DFT results

rutile TiO2 with 1 B for Ti and 1 F for O in 8 formula units, lowest arrangement found, stress-free, space group P1, the ideal rutile cell's axes a ≤ b
functional: r2SCAN+rVV10
remark: not checked against measurements; undoped rutile TiO2 comes out much too soft; includes local shifts around the defects
average polar shift of Ti in the a direction: 0.009 Å
average polar shift of Ti in the b direction: 0.022 Å
c component of the average Ti polar displacement: 0.061 Å

an isolated pair of neutral Ne and La atoms, lowest electronic state found, spin-unrestricted
functional: scalar-relativistic CCSD(T)
remark: unlike r2SCAN's
net unpaired electron count at an internuclear distance of 0.5 Å: 1
net unpaired electron count at an internuclear distance of 2.8 Å: 1
net unpaired electron count at an internuclear distance of 3 Å: 1

gas-phase reaction Ti(NMe2) → Ti + NMe2
functional: r2SCAN-D4//PBE0-D3(BJ)
remark: not checked against measurements; a ground state's spin is unsure
BDE at 298 K: 329.0 kJ mol⁻¹

gaseous LiH⁺, doublet, in loosely held pieces, cation of: lithium hydride
functional: ωB97X-D3(BJ)
zero-point energy correction: 0.029 eV
harmonic vibrational frequency: 469 1/cm